DFT results

Crystal	Case	Method	Remark	ΔEr per H, empty vacancy (charge 0) + H₂(g) → filled vacancy (charge +1), Fermi level at the conduction-band minimum, negative = exothermic [eV]	ΔEr per H, empty vacancy (charge +2) + H₂(g) → filled vacancy (charge +1), Fermi level at the conduction-band minimum, negative = exothermic [eV]
an O vacancy holding one H in amorphous In-Sn oxide (In:Sn = 1:1)	mean over sites	HSE06	a learned potential made the glass; not checked against measurements	-0.34	-0.25